Calculated properties

Calculations on the (0 0 1) BaPt4In6 surface (space group I-42m, no. 121) (t_film = 14.9 Å) with PBEsol yield a surface energy of 1.15 J m-2.
With optPBE-vdW, we obtain for the (1 1 0) HfRhCuAl surface (space group F-43m, no. 216) (t_film = 4.4 Å) (remark: doubtful: it includes the strain energy of another functional's geometry) a surface energy of 1.69 J m-2.
Calculations on the (1 0 0) Li2ZnSiS4 surface (space group I-4, no. 82) (t_film = 5.5 Å) with PBEsol yield a surface energy of 0.54 J m-2.
Calculations on the (100) surface of V3Mo8 (space group C2/m) (14.1 Å film) with BEEF-vdW (remark: doubtful: it includes the strain energy of another functional's geometry) yield a surface energy of 3.15 J m-2.
Calculations on the (1 1 0) Co2NiGa3 surface (space group P4/mmm, no. 123) (t_film = 7.9 Å) with r2SCAN yield a surface energy of 1.42 J m-2.
With HSE06, we obtain for the (1 0 0) AgCu7 surface (space group I4/mmm, no. 139) (t_film = 5.5 Å) (remark: doubtful: it includes the strain energy of another functional's geometry) a surface energy of 1.27 J m-2.
With PET-OMat-S (machine-learned potential), we obtain for the (11-20) surface of LaPdCuGa (space group R3m) (6.5 Å film) a surface energy of 0.98 J m-2.
Calculations on the (0 1 0) In2Au2Sn surface (space group P21/m, no. 11) (t_film = 9.4 Å) with r2SCAN yield a surface energy of 0.66 J m-2.
With LDA, we obtain for the (110) surface of Ta2Se3 (space group P21/m) (8.9 Å film) (remark: doubtful: it includes the strain energy of another functional's geometry) a surface energy of 1.53 J m-2.
Calculations on the (0001) Ti3W4 surface (space group R-3m, no. 166) (t_film = 12.7 Å) with r2SCAN yield a surface energy of 3.30 J m-2.
Calculations on the (101) surface of CaPd4Sn2 (space group I4/mcm) (5.8 Å film) with optPBE-vdW (remark: doubtful: it includes the strain energy of another functional's geometry) yield a surface energy of 0.99 J m-2.
Calculations on the (1 0 0) CrP surface (space group I41md, no. 109) (t_film = 10.5 Å) with LDA (remark: doubtful: it includes the strain energy of another functional's geometry) yield a surface energy of 3.03 J m-2.
Calculations on the (1 1 0) Y2Ni3 surface (space group Cmce, no. 64) (t_film = 6.6 Å) with HSE06 (remark: doubtful: it includes the strain energy of another functional's geometry) yield a surface energy of 1.50 J m-2.
Calculations on the (11-20) Hf2ZrTiN4 surface (space group P3m1, no. 156) (t_film = 7.7 Å) with rev-vdW-DF2 (remark: doubtful: it includes the strain energy of another functional's geometry) yield a surface energy of 2.87 J m-2.
With HSE06, we obtain for the (11-20) CoCu2 surface (space group P-6m2, no. 187) (t_film = 7.4 Å) (remark: doubtful: it includes the strain energy of another functional's geometry) a surface energy of 1.56 J m-2.
Calculations on the (1 0 0) BaCoO3 surface (space group Cmcm, no. 63) (t_film = 8.5 Å) with CHGNet 0.3.0 (machine-learned potential) yield a surface energy of 0.39 J m-2.